Computed values

Formula; Space group; Theory; Result
V2WAl; P4/mmm; DFT-r2SCAN; "shortest V–W bond length 2.65 Å; shortest V–Al bond length 2.69 Å"
C15H10ClNO; P-1; r²SCAN+rVV10; "11 component of the elastic stiffness tensor in Voigt notation 25.6 GPa; 12 component of the elastic stiffness tensor in Voigt notation 8.9 GPa; 13 component of the elastic stiffness tensor in Voigt notation 5.0 GPa; 22 component of the elastic stiffness tensor in Voigt notation 17.3 GPa; 23 component of the elastic stiffness tensor in Voigt notation 7.5 GPa; 33 component of the elastic stiffness tensor in Voigt notation 44.4 GPa"